Computed values

* In2Ge2Ga2Te5Se (Amm2): PBEsol (remark: doubtful: the cell and its end members may not have kept one structure) mixing energy relative to InGeGaTe3 and InGeGaSe3 in the I4mm structure 14.16 meV/atom